Simulation summary

compound & space group & case & functional & remark & result \\
\hline
PdNiF$_{6}$ & R$\bar{3}$, rhombohedral & +2.25% shear strain between [0001] and [11-20] & DFT-HSE06 & - & min. optical phonon freq. at Γ (imag. as negative) 137.3 cm⁻¹ \\
PbSn$_{2}$S$_{2}$Se & Cmc2$_{1}$, orthorhombic & - & PET-MAD-S 1.6 (machine-learned potential) & - & ΔE$_{f}$ -0.5 eV/atom \\
Ca$_{2}$YCu$_{3}$ & P4/mmm, tetragonal & - & revTPSS & doubtful: it includes the strain energy of another functional's geometry & ΔE$_{f}$ 0.0 eV/atom \\
ScAu$_{3}$Al$_{2}$ & P4/mmm, tetragonal & - & PET-MAD-S 1.6 (machine-learned potential) & - & polycrystalline shear modulus in the Voigt-Reuss-Hill approximation 24.24 GPa; VRH Young's modulus 67.80 GPa; second-order elastic constant C$_{11}$ 121.5 GPa; second-order elastic constant C$_{12}$ 100.5 GPa; second-order elastic constant C$_{13}$ 98.33 GPa; second-order elastic constant C$_{33}$ 179.9 GPa \\
BaCaNb$_{2}$B$_{8}$ & Immm, orthorhombic & - & DFT-PBEsol & - & ΔE$_{f}$ -0.4 eV/atom \\
Rb$_{2}$Li$_{2}$SrP$_{2}$ & R$\bar{3}$m, rhombohedral & - & MACE-MPA-0 (machine-learned potential) & - & bulk modulus K 21 GPa \\
Ta$_{8}$MnMo & P$\bar{1}$, triclinic & at 10 GPa & DFT-r2SCAN & - & a 5.334 Å; b 5.339 Å; c-axis length 6.275 Å; ρ 16.27 g/cm3; nearest-neighbor distance averaged over all atoms 2.682 Å; shortest Mn nearest-neighbour distance 2.679 Å \\
Mg$_{3}$Zn$_{5}$Ge$_{4}$ & P$\bar{4}$3m, cubic & - & DFT-HSE06 & - & mean atomic volume 19 Å3/atom \\